DFT results

Q: What does r²SCAN give for ZnSe:In (F-43m, [In] = 1.4×10²¹ cm⁻³, 6.25% of the Zn sublattice) (periodic array of neutral dopants, at the undoped r2SCAN lattice, no spin-orbit coupling) (remark: not checked against measurements; its carriers are neither clearly free nor bound)?
A: The mean energy of the majority-spin In s level in the conduction band (above the valence band edge) is 2.24 eV, the bottom of the majority-spin In s level in the conduction band (above the valence band edge) is 2.00 eV, the top of the majority-spin In s level in the conduction band (above the valence band edge) is 2.32 eV, the filling of the majority-spin In s level in the conduction band is 92 % and the share on In of the majority-spin In s level in the conduction band is 40 %.